Hf2Ni3Si4(110) slab (#64), NSP calculation / r2SCAN meta-GGA / work function φ: 4.48 eV
Zr4Ti2SnTcSe16 (C2/m), (001) surface / r²SCAN+rVV10 / work function φ: 5.78 eV